At the r2SCAN meta-GGA level, a Ge atom occupying an Al lattice site in wurtzite aluminum nitride (space group P6_3mc) (charge +1, atom: Al with 4 N at 1.87 to 1.92 Å, 3.1 Å from the defect) shows a Bader charge of Al (ground state) of 2.41 e and a change in the Bader charge of Al (from the perfect crystal) of 0.00 e.
According to r2SCAN on r2SCAN+rVV10 geometries, a surface Al atom (bonded to 6 Ru and 4 Al, and to Ru of the adsorbate; level with the adsorbate-free surface's top heavy atom; one of 2 alike) beside intact adsorbed (2,4-dimethylpentadienyl)(ethylcyclopentadienyl)ruthenium on bare RuAl (110) substrate (coverage 1.00 per nm²) (remark: partly dissociated, with a bond stretched by over 18%) has a Bader charge of Al (ground state) of 1.81 e and a Bader charge of Al (with the core hole, counting its charge) of 0.34 e.
At the r2SCAN meta-GGA level, a Sb atom occupying an Al lattice site in alpha-alumina (charge +2, atom: Al with 6 O at 1.80 to 2.10 Å, 2.8 Å from the defect) shows a Bader charge of Al (ground state) of 2.50 e and a change in the Bader charge of Al (from the perfect crystal) of -0.01 e.